First-principles data

compound  symmetry  system  method  remark  barrier to splitting gaseous O2 in RPBE [eV]
Au9MgK2  Pmm2, #25  (001) facet  RPBE  on the KAu side of (001), with the saddle 0.50 eV below the gas  0.00